First-principles data

bare TiN(100), reaction RuCp2 → C10H9Ru* + H* (by C-H scission, with the H going to the surface's N; RuCp2 = bis(cyclopentadienyl)ruthenium) at a full inhibitor layer of butanethiol (bound by BuSH → C4H9S* + ½ H2; 5.6 per nm²), less one molecule per cell,, 1.78 nm² cell
functional: r2SCAN+rVV10
remark: an unconfirmed saddle; other bonds change too; the reference layer relaxed to a lower form
q_B(reacting Ti, TS) from Bader charge analysis: 1.91 e
q_B(reacting N, TS) from Bader charge analysis: -1.73 e
q_B(reacting C, TS) from Bader charge analysis: -0.48 e
q_B(reacting H, TS) from Bader charge analysis: 0.36 e

fluorinated anatase TiO2(001), with 4.7 terminal F per nm², etch step *TiF + *O + HF(g) + H2O(g) → *TiF-F + *O-H + H2O(g) (HF splitting its H-F bond over TiF and O, with H2O as the proton's relay), 1.28 nm² cell
functional: r2SCAN+rVV10
remark: the saddle covers only a later part of the step
Bader charge of the reacting Ti atom in the activated complex: 2.43 e
Bader charge of the reacting F atom in the activated complex: -0.69 e